Ge dangling bond (backed by two Si and one Ge) with Sb in place of the Ge near the interface of SiO2 on relaxed Si0.5Ge0.5(001), 0.9 Å into the Si0.5Ge0.5 from interface 1 by r2SCAN (remark: one site in one model; shallow levels aren't counted) → stable charge state q for E_F anywhere in the Si0.5Ge0.5 band gap 0.00 e